DFT results

When vanadium (V, which isn't a vacancy) on Si's site in Si2N2O (space group Cmc21) (charge 0, spin 1/2, about C1 symmetry, nucleus: Si with 1 O at 1.62 Å and 3 N at 1.72 Å, 3.03 Å from the atom with the most spin, mean of 2 alike) is calculated with DD-PBE0 on HSE06 geometries (remark: the isotropic part lacks core polarization), the ²⁹Si isotropic hf coupling (A$_{xx}$ + A$_{yy}$ + A$_{zz}$)/3 is -26.5 MHz and the A$_{dip}$(²⁹Si) (A∥ = A$_{iso}$ + 2A_dip) is -1.89 MHz.